DFT results

r2SCAN+D3(BJ) gives the Ag_{Te} defect in hexagonal GaTe [#194] (1 in every 16 substituted) an energy of substitution of 2.6 eV. GGA-PBEsol predicts that YbZnSn(10-10) [#186] (15.9 Å thick film) (remark: doubtful) has a near-Fermi-level density of states (DOS, window half-width ≈ 0.2 eV) of 2.920 states/eV per atom. GGA-PBEsol predicts that LaRhSn2(001) [#63] (4.6 Å thick film) has a surface energy γ of 1.0 J/m². vdW-DF-cx predicts that Bi substituting for Si in ZnTiSiO5 [Cc] (1 in 4) (remark: doubtful: it includes the strain energy of another functional's geometry) has an energy of substitution of 7.1 eV. r²SCAN gives Au substituting for Ni in ZrNi2Si2 [I4/mmm] (1 in 10) an energy of substitution of 1.5 eV. r²SCAN predicts that a neutral Ir vacancy in Mg3Y4Ir [P4/mmm] (32-atom cell) has an average displacement of first-nearest-neighbor atoms away from the defect site of 0.033 Å and a largest displacement of a host atom of 0.039 Å. DFT-LDA gives a neutral Ag vacancy (next to 9 Ag and 3 Al) in Ag2Cu5Al5 [P3m1] (48-atom cell, from the pure elements) (remark: doubtful: it includes the strain energy of another functional's geometry) a formation energy of 0.6 eV. GGA-PBEsol gives the Au_{Pd} defect in ScPdNi2 [#123] (1 in every 8 substituted) a near-Fermi-level density of states (DOS, window half-width ≈ 0.4 eV) of 0.929 states/eV per atom and a max. atomic spin moment ms of 0.200 μ_B. HISS predicts that the Mo_{W}⁰ defect (next to 6 Ag, 2 Ir and 4 W) in WMoIrAg [#25] (32-atom simulation cell) has a near-Fermi-level density of states (DOS, window half-width ≈ 0.4 eV) of 0.553 states/eV per atom. GGA-PBEsol predicts that the Al_{Ge} defect in wurtzite-derived MnGeN2 (1 in every 8 substituted) (remark: doubtful) has a net spin magnetic moment per cell of 0.046 μ_B and a max. atomic spin moment ms of 3.563 μ_B. MACE-MPA-0 (machine-learned potential) gives the (100) surface of KBiO2 [C2/c] (12.8 Å film) a surface energy γ of 0.5 J/m². HISS gives Rh3Co7(110) [#38] (5.8 Å thick film) a calculated energy gap of 0.0 eV. DFT-LDA predicts that Co2Ni2GeSi3(110) [#42] (4.4 Å thick film) (remark: doubtful: it includes the strain energy of another functional's geometry) has a surface energy γ of 1.6 J/m². GGA-PBEsol predicts that Ba4In2Te3Se5 [#1] has a formation energy from the elements of -1.2 eV/atom. GGA-PBEsol predicts that RhGe [Pnma] has a near-Fermi-level density of states (DOS, window half-width ≈ 0.2 eV) of 0.438 states/eV per atom. PET-OMat-S (machine-learned potential) gives MnFeCoNi [#156] a bulk elastic modulus of 149 GPa.